Formula & Space group & System & Functional & Remark & Result \\
\hline
tetragonal PbTiO3 & P4mm & interstitial Li & DD-RSH-CAM + a hydrogenic model with r2SCAN's band mass & a lower state may be missing; this method missed its lab check & (+/0) donor level above the valence band 3.85 eV; (+/0) donor level below the conduction band 0.01 eV \\
h-BN & P63/mmc & N_B defect, net spin moment: 0 μB for charge +2, 1 μB for charge +1 & HISS & such values missed their lab check & E(q = +2, R_eq of q = +1) − E(q = +2, R_eq of q = +2) 0.53 eV; Huang–Rhys factor for lattice relaxation after the charge-state change +1 → +2, evaluated in charge state +2 4.1; effective mode energy in charge state +2, one-dimensional +2/+1 configuration coordinate 119 meV; E(q = +1, R_eq of q = +2) − E(q = +1, R_eq of q = +1) 0.57 eV; Huang–Rhys factor for lattice relaxation after the charge-state change +2 → +1, evaluated in charge state +1 4.3; effective mode energy in charge state +1, one-dimensional +2/+1 configuration coordinate 122 meV \\
gaseous CoBr2 & - & name: cobalt dibromide & G0W0@ωB97X-D3(BJ)//ωB97X-D3(BJ) & not checked against measurements & binding energy of the occupied level numbered 1 from the HOMO, degenerate sets counted once 10.9 eV; binding energy of the occupied level numbered 2 from the HOMO, degenerate sets counted once 11.1 eV; binding energy of the occupied level numbered 3 from the HOMO, degenerate sets counted once 11.1 eV; binding energy of the occupied level numbered 4 from the HOMO, degenerate sets counted once 11.3 eV; binding energy of the occupied level numbered 5 from the HOMO, degenerate sets counted once 11.3 eV; binding energy of the occupied level numbered 6 from the HOMO, degenerate sets counted once 11.4 eV \\
amorphous Al2O3 with a surface OH density of 7.2 nm⁻² & - & surface Al atom (bonded to 4 O, and to N of the adsorbate; 1.7 Å below the adsorbate-free surface's top heavy atom) beside intact adsorbed Zr(NEtMe)4, surface coverage 0.45 nm⁻² & r2SCAN ΔSCF on r2SCAN+rVV10 geometries & its lab check passed, but had no case like this; one small patch, and a learned potential made the glass; the surface is metastable, as it has a lower form; its calibration, in a metal, may not carry over; at best metastable, as a reacted form is lower; a bond of the surface opens & Al 2p3/2 BE (vs. E_vac of the adsorbate-free surface, one-point calibration to experiment) 79.55 eV \\
Si0.5Ge0.5(100), with OH on each dimer's Si and H on its Ge, on alternate sides of the row & - & surface Ge atom (bonded to H, Si and Ge, and to C of the adsorbate; 1.4 Å below the adsorbate-free surface's top heavy atom) beside reacted hexafluoroacetylacetone (enol) (inserted into a surface Ge-Si bond), coverage 0.82 per nm² & PBEsol ΔSCF on r2SCAN+rVV10 geometries & its lab check passed, but had no case like this; one random arrangement of the alloy; a 3p hole stands in for the 3d one; other products may be lower & Ge 3d5/2 BE (vs. E_vac of the adsorbate-free surface, one-point calibration to experiment) 33.99 eV; Ge 3d5/2 binding energy shift relative to the substrate peak 0.62 eV \\
reaction Rh(EtCp)(cod)* → Rh(cod)* + (EtCp)* on Rh(211) precovered with 7.9 NH per nm² & - & 1.78 nm² cell, cod: 1,5-cyclooctadiene & r2SCAN+rVV10//rev-vdW-DF2 & the same calculation in rev-vdW-DF2 missed its lab check on clean surfaces' barriers; any barrier to entering the layer is left out; only an estimate, as no saddle converged; the slab's lower magnetic state isn't used & E_TS relative to the gas-phase reactant -0.40 eV \\
thermal ALD of NiSi on Ni/Si-terminated NiSi(111) from Ni(dmap)2, then SiH3CH3 & - & doses: 10 Pa for 2 s then 100 Pa for 10 s, with 5 s purges, dmap: 1-dimethylamino-2-propoxide & a mean-field microkinetic model on r2SCAN+rVV10//rev-vdW-DF2 (worse than guessing on published processes) & this model missed its lab check; the precursor already loosens a ligand as it lands; the model has no sink for the precursor's carbon, so any that stays limits growth; saturation is unsure, as dense layers rebuild the surface; no growth of NiSi, with solid SiO2 favoured; that may be false, as this functional puts deposition too far uphill & net growth per cycle of nickel at a deposition temperature of 400 °C 0.00 atoms/nm²; net growth per cycle of silicon at a deposition temperature of 400 °C 0.0054 atoms/nm² \\
amorphous In2O3 network & - & reaction In-O + HBr → In-Br + H-O of one molecule with one In-O bond, attack on the In of an InO5 unit at one 2.06 Å bond chosen for a low saddle point, leaving O shared by 3 In at 119° and 122° to that bond & r2SCAN+rVV10 & this method missed its lab check on reaction energies; a learned potential made the glass; other bonds change too; the search is unsure in glasses with a metal; the molecule falls apart with no barrier; the attacked bond doesn't fully break; includes a lasting rearrangement of the glass & reaction energy relative to the gas-phase molecule and the pristine glass (negative = exothermic) 0.24 eV \\
4H-SiC & P63mc & Cl_C-Ga_Si, 4H polytype, charge +1, spin 1/2, on the hexagonal site of C and the hexagonal site of Si, about Cs symmetry, nucleus: Si with 3 C at 1.83 Å, 1 Cl at 2.47 Å and 3 Si at 2.62 to 2.63 Å, with the most spin & HSE06 & - & N↑ − N↓ in the atom's Voronoi cell 0.317 electrons; integrated s spin density inside the atomic PAW sphere 0.015 electrons; spin-up minus spin-down p occupation in the atom's PAW sphere 0.135 electrons; atomic d spin population ρ_d (PAW sphere) 0.014 electrons \\
(2×1) reconstruction of clean Si(001) & - & band of the O-H stretch of OH bonded to Si (one mode per cell) at the reacting site after the step H2O(g) → OH* + H* (at the two atoms of one dimer (bare Si and bare Ge)), A_cell = 2.4 nm² & rev-vdW-DF2 & not checked against measurements; the product may have lower forms & IR intensity per cell with the field normal to the surface 12 km/mol \\
β-Ga2O3 (C2/m) with Ti on 8.33% of the Ga sites (3.2×10²¹ cm⁻³) & - & periodic array of neutral dopants, site beside 6 O, at the undoped r2SCAN lattice, no spin-orbit coupling & LAK on r2SCAN geometries & not checked against measurements & calculated band center of the majority-spin Ti d states within the gap relative to E_VBM 3.49 eV; calculated low-energy edge of the majority-spin titanium d level in the forbidden gap, referenced to the valence band top 3.39 eV; calculated upper edge of the majority-spin titanium d level in the band gap above the valence-band maximum 3.56 eV; occupancy of the majority-spin Ti d-like gap state 100 %; Ti character of the majority spin in-gap Ti d level 89 % \\
V2AlC & P63/mmc & MAX phase, tensile loading along [10-10] under uniaxial-stress conditions & r2SCAN & - & volumetric strain at a tensile strain of 1% 0.6 %; volumetric strain at a tensile strain of 2.5% 1.4 %; volumetric strain at a tensile strain of 5% 2.9 %; volumetric strain at a tensile strain of 7.5% 4.3 %; volumetric strain at a tensile strain of 10% 5.7 %; volumetric strain at a tensile strain of 12.5% 7.0 % \\
amorphous ternary oxide containing indium and zinc in a mole ratio of 1 to 2 & - & Zn atom (bonded to 4 O; 3.18 Å from the defect) at interstitial H (charge +1; as a hydroxyl; nearest metals Zn at 2.4 Å, Zn at 2.5 Å, In at 2.7 Å, In at 2.7 Å and Zn at 3.0 Å) & r2SCAN & such values missed their lab check; a learned potential made the glass & ⁶⁷Zn quadrupole coupling C_Q (eQV_zz/h) -22.6 MHz; EFG tensor asymmetry 0.70 \\
bare (111)-oriented platinum surface & - & ordered monolayer of the amine C10H6F17N (R-NH2 → RNH2*, R = 1H,1H,2H,2H-perfluorodecyl), coverage 3.75 molecules nm⁻², 1 per surface cell & BEEF-vdW on rev-vdW-DF2 geometries & this kind of calculation missed its lab check; such changes were mostly too negative & work function shift ΔΦ on coating -1.97 eV \\
WH2Cl3 + BH3 → WH3Cl2 + BH2Cl (gas-phase ligand exchange) & - & - & collision-limit rate theory on r2SCAN-D4//ωB97X-D3(BJ) & not checked against measurements; no saddle was found, and the real rate may be far lower; a structure keeps a stray imaginary mode; strong spin-orbit coupling is left out & upper bound on log10 k_HPL at 100 °C (k in cm³/molecule/s) -10.4; upper bound on log10 k_HPL at 200 °C (k in cm³/molecule/s) -10.1; upper bound on log10 k_HPL at 300 °C (k in cm³/molecule/s) -9.8; upper bound on log10 k_HPL at 400 °C (k in cm³/molecule/s) -9.7 \\
reaction acac* → CH3C(CH)O* + CH3CO* on Al-terminated NiAl(100) & - & acac: acetylacetonate & rev-vdW-DF2 & this method missed its lab check; the barrier may be too low, as DFT didn't follow the whole path & reaction barrier measured from the adsorbed reactant 0.42 eV \\
zircon-type ZrSiO4 & - & F_O-v_O, charge -2, spin 1/2, about Cs symmetry, nucleus: O with 1 Si at 1.63 Å and 2 Zr at 2.06 to 2.34 Å, 2.34 Å from the atom with the most spin, mean of 2 alike & r2SCAN on HSE06 geometries & - & ¹⁷O C_Q -3.23 MHz; N↑ − N↓ in the atom's Voronoi cell 0.020 electrons \\
nitrogen-substituted ZrO2 in the antipolar orthorhombic Pbca structure (3.12% of anion sites substituted, compensating vacancies on 1.56% of oxygen sites) & - & coherent with the polar phase's (001) plane at -2% biaxial strain, in its own energetically preferred orientation, Zr32O61N2 simulation cell & PBEsol & not checked against measurements & shortest axis of the pseudocubic unit cell 4.953 Å; pseudocubic lattice parameter b_pc, with a_pc ≤ b_pc ≤ c_pc 5.146 Å; pseudocubic long-axis length 5.259 Å \\
amorphous In-Ga-Zn oxide (In:Ga:Zn = 5:1:6) & - & Zn atom (with a share of the trapped electrons; neighbours O at 1.95, 1.97 and 2.12 Å; nearest metal Zn at 2.60 Å; 1.74 Å from the defect) at an O vacancy (charge 0; the missing O was bonded to 4 Zn; nearest metals Zn at 1.5 Å, Zn at 1.6 Å, Zn at 1.7 Å, Zn at 2.9 Å and Zn at 3.2 Å) & r2SCAN & such values missed their lab check; a learned potential made the glass & ⁶⁷Zn quadrupole coupling C_Q (eQV_zz/h) 18.9 MHz; EFG tensor asymmetry 0.24 \\
m-ZrO2 & - & Mn_Zr defect, charge 0, spin 3/2, about C1 symmetry, nucleus: O with 1 Mn at 1.84 Å and 2 Zr at 2.10 to 2.18 Å, 1.84 Å from the atom with the most spin & HSE06 & - & spin-up minus spin-down p occupation in the atom's PAW sphere -0.005 electrons \\
wurtzite AlN & P63mc & Ge on Al's site next to Li on Al's site, charge +1, spin 1, about C1 symmetry, nucleus: Al with 4 N at 1.87 to 1.89 Å, 1.89 Å from the atom with the most spin, mean of 2 alike & PBEsol on HSE06 geometries & the ground state is unsure & quadrupole coupling constant C_Q(²⁷Al) 3.57 MHz; N↑ − N↓ in the atom's Voronoi cell 0.002 electrons \\
Si–Si bond scission by OH⁻ in water for the silicon model cluster SiH(SiH3)F–SiH3 & - & 1 M etchant, 3 more waters treated explicitly, associative channel & ωB97M-V/C-PCM//B3LYP-D4 & this method missed its lab check & Gibbs free energy barrier at 25 °C (largest rise from the reactants or any preceding minimum) 29.7 kJ/mol; log10 k (Eyring, per bond, k in s⁻¹, 25 °C, 1 M etchant) 7.6 \\
bond-breaking step that turns adsorbed HfNF2 into adsorbed HfNF plus fluorine adatom on Hf/N-terminated HfN(100) & - & - & r2SCAN+rVV10//rev-vdW-DF2 & the same calculation in rev-vdW-DF2 missed its lab check & reaction barrier measured from the adsorbed reactant 1.15 eV \\
Ni2Si & Pnma & dissolved Zr, rich limits set by the pure elements or spontaneous vacancies, ignoring other compounds & optB86b-vdW on r2SCAN geometries & the same calculation in r2SCAN missed its lab check; this route is in doubt & Ni-rich equilibrium activation enthalpy of diffusion via V_Ni, with its most stable site as the zero of energy 3.87 eV; equilibrium activation energy Q for diffusion via Ni vacancies in the Si-rich limit, measured from its lowest-energy site 1.70 eV \\